DFT results

Within HSE12s, Y2ZrN3 [P-3m1] (remark: without LO-TO splitting) is found to have a highest phonon wavenumber at q = 0 (without LO–TO splitting) of 528 cm⁻¹.
ZrRhPdCu [Pmmm] was studied in PET-OMAD-S (machine-learned potential), where its VRH shear modulus G equals 79.56 GPa, its polycrystalline Young's modulus (Hill) equals 207.8 GPa, its Poisson's ratio (Voigt–Reuss–Hill average) equals 0.306, its v_L (polycrystal) equals 5.268 km s⁻¹, its shear sound speed (polycrystalline) equals 2.786 km s⁻¹ and its Debye temperature from elastic wave velocities equals 378.1 K.